Simulation summary

Sc$_{3}$Mg$_{2}$Os (No. 65) was studied in r²SCAN, where its ΔE$_{f}$ equals -0.28 eV atom⁻¹. the (11$\bar{2}$0) calcium monophosphide surface (No. 189) was studied in HSE06, as a correction to r2SCAN+rVV10 (remark: from the mean of two faces 0.5 eV apart), where its IP (HSE06) equals 1.87 eV and its HSE06 electron affinity equals 0.85 eV.